Calculated properties

r2SCAN predicts that LiYSiO₄ (Pna2₁, No. 33) has a net magnetic moment of 0.00 μB/atom. PBEsol predicts that Pd₄Be₃ (I4/mmm, No. 139) has a resistivity at 300 K of a square wire 8 nm wide of 19.2 μΩ cm.